With LAK on r²SCAN geometries, we obtain for wurtzite CdSe (P63mc) with Cl on 2.78% of the Se sites (4.9×10²⁰ cm⁻³) (periodic array of neutral dopants, at the undoped r2SCAN+rVV10 lattice, no spin-orbit coupling) (remark: the same calculation in HSE06 missed its lab check) a theoretical dopant-induced band-gap change ΔE_g between host-derived band edges of -0.039 eV.

With LAK on r²SCAN geometries, we obtain for AlAs (F-43m) with Sn on 3.12% of the Al sites (6.8×10²⁰ cm⁻³) (periodic array of neutral dopants, at the undoped r2SCAN lattice, no spin-orbit coupling) (remark: the same calculation in HSE06 missed its lab check; its carriers are neither clearly free nor bound) a theoretical dopant-induced band-gap change ΔE_g between host-derived band edges of -0.015 eV.

With LAK on r²SCAN geometries, we obtain for InGaZnO4 (R3m) with Nb on 4% of the Ga sites (4.9×10²⁰ cm⁻³) (crystal with Ga and Zn in separate layers, periodic array of neutral dopants, at the undoped r2SCAN lattice, site symmetry m, no spin-orbit coupling) (remark: the same calculation in HSE06 missed its lab check) a theoretical dopant-induced band-gap change ΔE_g between host-derived band edges of 0.017 eV.

Calculations on InSb (F-43m) at a substitutional Y doping level of 4.5×10²⁰ cm⁻³ (In-site dopant fraction x = 3.12%) (periodic impurity array (q = 0), undoped r2SCAN+rVV10 latt. params., w/o SOC) with HSE06 on r²SCAN geometries (remark: this method missed its lab check) yield a theoretical dopant-induced band-gap change ΔE_g between host-derived band edges of 0.144 eV.

Calculations on magnesium-doped GaAlAs2 (P-4m2) containing 3.4×10²⁰ cm⁻³ of substitutional Mg_Al (3.12% of that sublattice) (ordered alloy, neutral dopants in a periodic supercell, undoped r2SCAN lattice parameters, without SOC) with LAK on r²SCAN geometries (remark: the same calculation in HSE06 missed its lab check) yield a theoretical dopant-induced band-gap change ΔE_g between host-derived band edges of -0.033 eV.

With r2SCAN meta-GGA, we obtain for cubic SrTiO3 (Pm-3m) containing 1.0×10²¹ cm⁻³ substitutional Zr on Ti sites (6.25% site fraction) (periodic dopants in charge state q = 0, undoped lattice parameters from r2SCAN, w/o SOC) (remark: the same calculation in HSE06 missed its lab check; forms that distort the whole host were lower) a theoretical dopant-induced band-gap change ΔE_g between host-derived band edges of 0.065 eV.

With HSE06 on r²SCAN geometries, we obtain for GaSb (F-43m) with 6.25% of the Ga atoms replaced by Ge (1.1×10²¹ cm⁻³) (periodic impurity array (q = 0), undoped r2SCAN+rVV10 latt. params., w/o SOC) (remark: this method missed its lab check) a theoretical dopant-induced band-gap change ΔE_g between host-derived band edges of -0.268 eV.

Calculations on As-substituted γ-InSe (R3m, 6.25% As on the Se site, 1.1×10²¹ cm⁻³) (layered bulk, q = 0 dopants in a periodic supercell, site adjacent to 3 In on the −z side of its layer, cell fixed at the host r2SCAN+rVV10 lattice, dopant site 3m, spin-orbit coupling not included) with HSE06 on r²SCAN+rVV10 geometries (remark: this method missed its lab check; another form is close in energy, and other methods may prefer it) yield a theoretical dopant-induced band-gap change ΔE_g between host-derived band edges of -0.233 eV.